Simulation summary

VTaO4 (Pmn21) by AM05+U -> D(E) averaged from about 0.4 eV below to about 0.4 eV above EF 0.230 states/eV per atom, spin polarisation of the electronic states near the Fermi level 58.26 %, largest on-site spin moment 1.869 μB
ZrSnTe (P4/nmm) by LDA (remark: doubtful) -> D(E) averaged from about 0.4 eV below to about 0.4 eV above EF 0.271 states/eV per atom
W2MoGe2Si4 (Fmm2), neutral Ge-on-Si antisite (next to 4 Ge, 1 Mo, 1 Si and 4 W), 27-atom cell by LDA -> D(E) averaged from about 0.4 eV below to about 0.4 eV above EF 0.174 states/eV per atom
pyrite IrO₂, chromium substituting for iridium, 1 in 8 by r2SCAN (remark: doubtful: the cells may be in different spin or electronic states, so their differences needn't come from the stated change) -> D(E) averaged from about 0.4 eV below to about 0.4 eV above EF 0.430 states/eV per atom, total spin magnetic moment of the cell 2.245 μB